Computed values

* bismuthinite (Bi2S3) (Pnma): r2SCAN+rVV10 total magnetic moment per atom 0.00 Bohr magnetons per atom
* Ag2S2O5 (Cm): r2SCAN+rVV10 total magnetic moment per atom 0.00 Bohr magnetons per atom
* HgSnS (P21/m): HSE06 with spin-orbit coupling HSE06 band gap reduction due to spin-orbit coupling 0.00 eV, HSE06 band gap without SOC 0.00 eV
* Au2ZrOSe4 (P63/mmc): r2SCAN+rVV10 formation energy per atom -0.78 eV/atom
* RaSnWO6 (Pnma): DFT (r2SCAN) formation energy per atom -2.40 eV/atom
* Ru2O5 (C2/c): DFT (r2SCAN) total magnetic moment per atom 0.00 Bohr magnetons per atom
* Li2Co2Rh2Ga5 (Pmmn): DFT (r2SCAN) bulk modulus K 137 GPa
* BaSr3Ti2Tc2O12 (P4/mmm): DFT (r2SCAN) average volume per atom 12.3 Å³/atom
* CaY2CrFe2C6 (Amm2): DFT (r2SCAN) largest local moment 1.97 μB, saturation magnetization 0.41 T, abs(P(EF)) 17 %, energy gain of the FM state over the most stable alternative spin configuration 28 meV per magnetic atom
* Cr6PdGa4 (I4/mmm): DFT (r2SCAN) largest local moment 2.64 μB, saturation magnetization 0.00 T, abs(P(EF)) 0.00 %
* CoAlBO4 (Pnma): r2SCAN+U average volume per atom 8.8 Å³/atom
* TiMo4Ga2 (Pm): DFT (r2SCAN) average volume per atom 15.1 Å³/atom
* Sn2GeO4 (P-1): r2SCAN+rVV10 formation energy per atom -1.60 eV/atom
* LuMnMoO4 (Imma): r2SCAN+U calculated E_gap 2.75 eV
* PBr5 (P4/nmm), (0 0 1) slab: r2SCAN+rVV10 ionisation energy 7.09 eV
* Cr4Ga17Ge4 (I4/m): DFT (r2SCAN) formation energy per atom 0.07 eV/atom